DFT-PBEsol predicts that randomly distributed C vacancies in CW in P-6m2 (6% of C sites, equivalent to 2.9 per 100 total lattice sites) has a density of states at the Fermi level of 0.22 states/(eV atom).